Li3PSe2S2 (Fmm2) was studied in SevenNet-0+D3(BJ) (machine-learned potential), where its K0 equals 27 GPa. Within SevenNet-l3i5+D3(BJ) (machine-learned potential), HfS2Se4Sn2 (Cm, #8) is found to have a K0 of 32 GPa. In3As2Sb (Cm) was studied in GGA-PBE, where its K0 equals 43 GPa. Cs2PtCl5F (I4mm) was studied in PET-MAD-S 1.6 (machine-learned potential), where its K0 equals 12 GPa. Within PET-OMat-S (machine-learned potential), B2Sc6SnTl (Fm-3m, #225) is found to have a K0 of 84 GPa. GeMgN2 (R3m, #160) was studied in GGA-PBEsol, where its K0 equals 138 GPa. Within MACE-MPA-0 (machine-learned potential), AsGa2In4P3Sb2 (Cm, #8) is found to have a K0 of 55 GPa. Within GFN1-xTB (tight binding), Al3As6BGa2 (P31m, #157) is found to have a K0 of 73 GPa. Within SevenNet-0 (machine-learned potential), MnFe6 (C2/m) is found to have a K0 of 128 GPa. Within MEAM (force field), Co3Fe8Mn4Ni (I4mm, #107) (remark: doubtful: it relaxed to a cell whose proportions differ from the given one's by over 8%) is found to have a K0 of 173 GPa. Sn2PtS2Se4 (Cm) was studied in PET-OMAD-S+D3(BJ) (machine-learned potential), where its K0 equals 55 GPa. BiGaO3 (R32, #155) was studied in SevenNet-0 (machine-learned potential), where its K0 equals 150 GPa.